DFT results

HgAg4Ge2S7 [Cc, monoclinic], I-on-S substitution (I(S)) (site 2 of 7), 1 in 14 | r2SCAN meta-GGA (remark: doubtful) | theoretical widest gap near the Fermi level: 0.513 eV
TaTi2ZrGe2 [P4mm, tetragonal] | r2SCAN+rVV10 | density of states within about 0.4 eV of the Fermi level: 0.656 states/eV per atom
BaCoP2O7 [P-1] | N12 | largest spin moment on one atom: 2.555 μB
Al4Ni2CoTi [P4/mmm, tetragonal], Hf-on-Ti substitution (Hf(Ti)), 1 in 4 | PET-MAD-S 1.6 (machine-learned potential) | substitution energy: 0.43 eV